Simulation summary

- orthorhombic hafnium platinum germanide HfPtGe in Pnma, orthorhombic, (010)-plane biaxial strain: +1.5%, cell clamped out of plane: r²SCAN theoretical E_gap 0.0 eV
- rhombohedral Zn7Se6Te in R3m, rhombohedral: MACE-MPA-0 (machine-learned potential) K0 54 GPa
- triclinic hafnium platinum sulfide HfPtS4 in P1, triclinic: LC-ωPBE theoretical lowest direct bandgap 6.603 eV
- monoclinic Ni3GeSe4 in Pc, monoclinic: vdW-DF2 (remark: doubtful: it includes the strain energy of another functional's geometry) energy per atom referenced to the I-42m atomic arrangement 21.80 meV/atom
- rhombohedral Ru-Rh-Co compound Ru3Rh2Co2 in R-3m, rhombohedral: MACE-MPA-0 (machine-learned potential) elastic tensor component C44 121.7 GPa, νH 0.264, longitudinal sound velocity vl (polycrystalline) 6.338 km/s, transverse acoustic velocity vT in polycrystalline form 3.590 km/s, elastic-constant Debye temperature TD 501.2 K
- orthorhombic Ta-Mn-Ni-Rh compound TaMnNi5Rh in Pmmm, orthorhombic, +1.6% strain applied along the [010] axis: SCAN optical reflectivity at a wavelength of 589 nm 61.69 %, n at 589 nm 4.637, extinction coefficient k at 589 nm 4.079, n at 193 nm 1.186, extinction coefficient k at 193 nm 2.208
- monoclinic hafnium titanium palladium phosphide Hf2TiPd4P4 in Pm, monoclinic: GGA-PBEsol theoretical E_gap 0.0 eV
- tetragonal barium tantalum oxide BaTa7O9 in P4/mmm, tetragonal: GGA-PBEsol volume 13 Å^3/atom
- zircon-type LuVO4, +0.5% strain applied along the [110] axis: HLE16 (remark: doubtful) directional harmonic mean hole mass ⟨1/mh*⟩⁻¹ 5.351 mₑ
- trigonal ordered Ga0.5Al0.5As in P3m1, trigonal, lattice parameters set to InAlAs2 values: r²SCAN ⟨dNN⟩ 2.545 angstrom, mean distance between the gallium site and the 4 closest atoms 2.554 angstrom
- BrI in Cmcm, -2% biaxial strain in the (001) plane: r2SCAN+D3(BJ) energy relative to the unstrained structure 1.111 meV/atom, mean in-plane stress σ∥ (positive = tensile) -0.221 GPa
- tetragonal Hf-Ti-Nb-Pb compound HfTiNbPb in P4mm, tetragonal: HSE volume 20 Å^3/atom
- monoclinic Co-Pt-Al compound CoPtAl2 in P2_1, monoclinic, -1.5% strain applied along the [100] axis: GGA-PBEsol theoretical E_gap 0.0 eV
- trigonal PbGe14Si in P3m1, trigonal, under an applied pressure of 3 GPa: r²SCAN ΔV/V -3.981 %
- trigonal ordered W0.75Mo0.25Se0.5Te1.5 in P3m1, trigonal: PBEsol+DMFT theoretical E_gap 0.0 eV
- tetragonal Cr-Pd compound Cr3Pd4 in I4/mmm, tetragonal: PET-OMat-S (machine-learned potential) volume 14 Å^3/atom